Computed values

Crystal & Symmetry & Case & Method & Remark & Result \\
\hline
WMoN2 & Pnnm & - & PET-OMAD-S (machine-learned potential) & - & shear modulus (VRH average) 208.1 GPa; VRH Young's modulus 523.5 GPa \\
Co3Mo3Si2Sn2 & Pm, no. 6 & - & DFT-PBEsol & - & V/N 15.0 Å3/atom \\
InGa4P3As2 & R3m & - & MACE-MPA-0+D3(BJ) (machine-learned potential) & without LO-TO splitting & highest Γ-point phonon frequency 365 cm^-1 \\
Ga2InN3 & P3m1, no. 156 & Ge substitutional on Ga (Ge_Ga) (site 4 of 4), with 25% germanium & AM05 & doubtful & total magnetic moment per cell 0.100 μB; largest on-site spin moment 0.025 μB \\
Y2PtZn & P4/mmm & neutral Y interstitial, 32-atom cell, from the pure elements & DFT-r2SCAN & doubtful: it includes the strain energy of another functional's geometry & E_form 3.11 eV \\
CTaV & P3m1, no. 156 & (11-20) face, 6.1 Å slab & DFT-PBE & - & near-Fermi-level density of states (DOS, window half-width ≈ 0.2 eV) 1.017 states/eV per atom \\
GeN4Si2 & P1, no. 1 & neutral N-site vacancy (V_N) (site 8 of 16), periodic cell with 28 atoms & DFT-r2SCAN & - & average outward movement of the atoms coordinating the defect site -0.080 Å; maximum host-atom displacement 0.412 Å \\
NiPtSi2 & Pmc21, no. 26 & (010) face, 17.6 Å slab & DFT-PBEsol & doubtful: it includes the strain energy of another functional's geometry & E_surf 2.43 J/m2 \\
ReWS2Se2 & Pm & - & rev-vdW-DF2 & doubtful: it includes the strain energy of another functional's geometry & mixing enthalpy with respect to R3m WSSe and R3m ReSSe -3.531 meV/atom \\
N2OSiTi & Cc, no. 9 & - & HSEsol & - & computed direct gap Eg,dir 3.736 eV \\
C5Ta4Zr & R-3m, no. 166 & - & PET-OMAD-S (machine-learned potential) & - & bulk elastic modulus 287 GPa \\
D019 Fe3Ge & - & (0001) face, 4.2 Å slab & DFT-PBE & - & workfunction 4.33 eV \\